the reaction CH3CH2CH2* → CH3CHCH2* + H* on Si-terminated NbSi2(10-12) | rev-vdW-DF2 (remark: not checked against measurements) | reaction energy for separately adsorbed reactants and products 0.23 eV
wurtzite AlN [P63mc], Zn on Al's site | DFT-HSE06 (remark: a lower state may be missing; the host's gap may be too narrow; not checked against measurements) | transition level ε(0/+) measured from the VBM 0.16 eV | transition level ε(0/+) measured down from the CBM 5.44 eV | transition level ε(−/0) measured from the VBM 0.90 eV | transition level ε(−/0) measured down from the CBM 4.69 eV [measured: AlN (wurtzite, P63mc): defect level above the valence band = 740 meV (film, for Zn, acceptor, photoluminescence)]
a-InGaZnO (In:Ga:Zn = 3:1:2), O atom (bonded to 3 In and 1 Ga; to 2 In and 1 Ga without the defect; 2.49 Å from the defect) at interstitial H (charge -1; as H on metal; nearest metals Zn at 1.7 Å, In at 1.9 Å, Ga at 2.4 Å, Zn at 3.2 Å and In at 3.3 Å) | LAK on r2SCAN geometries (remark: such values missed their lab check; a learned potential made the glass; usually not the lowest form at this charge) | ¹⁷O quadrupole coupling C_Q (eQV_zz/h) -3.27 MHz
3-layer stack of GaSe in AbbA BccB AbbA stacking, anion positions in capital letters, lowest atomic plane first | DFT (LDA) (remark: not checked against measurements) | interlayer gap d between layers 1 and 2 from the bottom, measured between facing atomic planes 3.096 Å | interlayer gap d between layers 2 and 3 from the bottom, measured between facing atomic planes 3.096 Å
the gas-phase dissociative electron attachment e⁻ + Ir(MeCp)(CO)2 → Ir(CO)2 + MeCp⁻ | PBE0-D3(BJ)//ωB97X-D3(BJ) (remark: not checked against measurements) | thermochemical threshold Eth(0 K) 2.55 eV
gas-phase dissociation SnH3(iPr) → SnH3 + iPr | B2GP-PLYP-D3(BJ)//ωB97X-D3(BJ) (remark: not checked against measurements) | bond cleavage energy at 0 K 2.58 eV
hydroxylated monoclinic ZrO2(-111), with 4.5 bridging OH per nm², carrying the product of O-H* + RuCp2 → O-Ru(C5H5)* + CpH, reaction Ru(C5H5)* + H2 → RuH* + CpH, lateral cell area: 1.33 nm² | r2SCAN+rVV10 (remark: the precursor's own reaction is doubtful) | H–C separation at the saddle point for the bond that forms 1.13 Å | Ru–H separation at the saddle point for the bond that forms 2.74 Å | interatomic H–H distance at the TS for a bond that breaks 1.98 Å | TS imaginary frequency (lower bound) 317 1/cm
a-InGaZnO (In:Ga:Zn = 2:1:1), Ga atom (neighbours O at 1.86 and 1.88 Å; H at 1.78 Å; nearest metal Zn at 2.97 Å; 1.78 Å from the defect) with the most spin in its sphere at an O vacancy holding one H (charge 0; as H on metal; the missing O was bonded to 1 In, 1 Ga and 1 Zn; nearest metals Zn at 2.0 Å, Ga at 2.2 Å, In at 2.2 Å, Ga at 3.0 Å and Zn at 3.5 Å) | DFT-r2SCAN (remark: not checked against measurements; a learned potential made the glass; the structure isn't a minimum in HSE06; it may ionize in a larger cell; this method's Ga and In couplings were 30 to 70% too small in two measured radicals; the isotropic part lacks core polarization; this form is never the stable one in HSE06) | isotropic hyperfine coupling a_iso of gallium-69 2781 MHz | ⁶⁹Ga principal HFCC (smallest in magnitude) 2711 MHz | principal ⁶⁹Ga HFCC (middle in magnitude) 2714 MHz | principal ⁶⁹Ga HFCC (largest in magnitude) 2920 MHz
aluminium (Al) [Fm-3m], N interstitial at the (111) intrinsic stacking fault, relative to the most stable bulk site | RPBE on rescaled r2SCAN geometries (VASP) (remark: not checked against measurements) | site energy ΔE for 4-fold Al coordination, 0.8 Å from the central plane of the planar defect -0.032 eV
electron-impact ion-pair formation from gas-phase BCl2(OSiH3) yielding BCl2⁺ and SiH3O⁻ | B2GP-PLYP-D3(BJ)//ωB97X-D3(BJ) (remark: not checked against measurements) | thermochemical threshold Eth(0 K) 10.52 eV
PH3 adsorbate on Ni-terminated δ-Ni2Si(100) (lattice axes b < a < c) | rev-vdW-DF2 | change in zero-point energy upon adsorption 0.09 eV | q_Bader(ads) 0.15 e | adsorption-induced work function shift Δφ for a surface area of 1.05 nm² per adsorbate -0.60 eV | largest harmonic frequency of the adsorbed species 2335 1/cm
carborundum (SiC) [P63mc], polytype 4H, unconfined compression, loading axis [0001] | DFT-r2SCAN | length of the most stretched Si–C bond at 0% compressive strain 1.883 Å | length of the most stretched Si–C bond at 0.8% compressive strain 1.881 Å | length of the most stretched Si–C bond at 2% compressive strain 1.877 Å | length of the most stretched Si–C bond at 4% compressive strain 1.872 Å | length of the most stretched Si–C bond at 6% compressive strain 1.867 Å | length of the most stretched Si–C bond at 8% compressive strain 1.862 Å
the gas-phase reaction [Ti(SH)4]2 → 2 Ti(SH)4 | PBE0-D3(BJ) (remark: not checked against measurements) | enthalpy of dissociation at 298 K 102.9 kJ/mol | reaction entropy at a temperature of 298 K and a pressure of 1 bar 228 J/(mol K)
LaRh3 [P63/mmc], DFT-r2SCAN optimised crystal structure | DFT-PBEsol | Sharvin conductance per unit area through the (0001) plane 0.462 ×10¹⁵ S/m² | Sharvin conductance per unit area through the (10-10) plane 0.559 ×10¹⁵ S/m² | Sharvin conductance per unit area through the (11-20) plane 0.582 ×10¹⁵ S/m² | Sharvin conductance per unit area through the (10-11) plane 0.562 ×10¹⁵ S/m²
bond scission of adsorbed AlH2Br that gives AlHBr* and H* on tungsten (110) | r2SCAN+rVV10//rev-vdW-DF2 (remark: this method puts whole depositions too far uphill) | reaction energy for separately adsorbed reactants and products -0.24 eV
second transition state in the aqueous cleavage of the Si-C bond of Si(OH)3-CH2SiH3 (a cluster model of SiC or SiCO) by OH⁻, 4 further explicit waters, etchant at 1 mol/L, associative path; at this point: Si-C breaks and H transfer | B3LYP-D4/C-PCM | Si-C bond distance (bond to the leaving group) 2.812 Å | magnitude of the imaginary vibrational frequency 187 1/cm
aqueous-phase silicon–nitrogen bond scission by F⁻ in silicon oxynitride modeled as the Si(OSiH3)2(NH2)-NHSiH3 cluster, with 3 extra explicit water molecules and 1 M etchant, via an associative route | r2SCAN-D4/SMD//B3LYP-D4 (remark: this method missed its lab check) | Gibbs free energy of the third intermediate (adduct) relative to the separated reactants at 25 °C 20.6 kJ/mol | free energy ΔG of the fourth reaction intermediate referenced to infinitely separated reactants (adduct, 25 °C) 38.7 kJ/mol | free energy of intermediate 5 (adduct) at 25 °C with respect to the separated reactants 45.1 kJ/mol | free-energy change at 25 °C on going from the separated reactants to the sixth transition state (cleavage of the Si-N bond) 46.7 kJ/mol | G_rel of the product complex (25 °C, reference: infinitely separated reactants) -4.3 kJ/mol
W(110)/a-SiO2/W(110) stack with 1.8 extra O atoms per nm², O atom (bonded to 2 Si at 1.60 to 1.61 Å with an angle of 146°; 5.0 Å into the amorphous SiO2 from the electrode's outer plane) in a stack | DFT-r2SCAN (remark: one small model of the interface; the stack has a lower, rebuilt form) | ground-state net Bader charge on the oxygen atom -1.68 e | occupancy gain of the atom carrying the core hole (states within about ±1 eV of EF) 0.00
an isolated pair of neutral H and Cs atoms, lowest electronic state found, classical scattering by the repulsive part of the potential, by centre-of-mass energy | scalar-relativistic Hartree-Fock (remark: not checked against measurements) | elastic momentum-transfer cross section Qm at 100 eV 1.42 Å² | elastic momentum-transfer cross section Qm at 300 eV 0.625 Å² | elastic momentum-transfer cross section Qm at 1000 eV 0.222 Å² | elastic momentum-transfer cross section Qm at 3000 eV 0.0716 Å²
bare C54-TiSi2(001), C atom (bonded to 2 H and 2 C) of intact adsorbed EtCOOH, coverage 0.64 per nm² | r2SCAN+rVV10 (remark: the thin slab distorts; the surface is metastable, as it has a lower form; a bond of the surface opens) | length of the shortest carbon–hydrogen bond 1.09 Å | length of the longest carbon–hydrogen bond 1.10 Å | C–C bond length 1.52 Å | Δz above the uppermost heavy atom of the adsorbate-free surface 3.1 Å
Au [Fm-3m], Ar on Au's site | PBEsol + defect scattering theory | dilute-limit defect resistivity per at.% 5.31 μΩ cm per at.%
reaction MoOCl4(g) + 7/2 SiH2I2(g) → MoSi2(s) + 5/6 SiCl4(g) + 2/3 SiClI3(g) + H2O(g) + 5 HI(g) | ωB97M(2) with measured sublimation enthalpies and rev-vdW-DF2's formation energy of the solid (remark: the same calculation in ωB97M-V missed its lab check) | enthalpy change of the reaction at 298 K -2.04 eV
Ru(0001) slab with an ordered (2×2) overlayer of O adatoms in threefold hcp positions (¼ monolayer), C atom (bonded to 3 H and N; one of 2 alike) of intact adsorbed SiH3(NMe2), 0.99 nm⁻² coverage | r2SCAN ΔSCF on r2SCAN+rVV10 geometries (remark: its lab check passed, but had no case like this; at best metastable, as a reacted form is lower) | carbon 1s electron binding energy below the Fermi level after calibration against a single experimental peak 285.35 eV
methylated a-SiO2 representing SiOCH, with surface densities of 2.8 nm⁻² for Si-CH3 and 1.4 nm⁻² for OH, reaction O-H* + Ta(NMe2)5 → O-Ta(NMe2)4* + HNMe2 (Ta(NMe2)5 = pentakis(dimethylamido)tantalum), in-plane cell area 1.45 nm², pressure of the gas 10 Pa | transition-state theory on rev-vdW-DF2//r2SCAN+rVV10 (remark: this method missed its lab check on sticking probabilities; one patch of a glass that a learned potential made; the slab may have a lower form) | log10(k_rev/s⁻¹) at 250 °C 9.6 | log10 of the reaction probability at 250 °C 0.0